Calculated properties

r2SCAN meta-GGA run on tetragonal W5P4 (tungsten phosphide) (No. 87) finished: real part of the dielectric constant at a wavelength of 633 nm = 14, ε2 at 633 nm = 24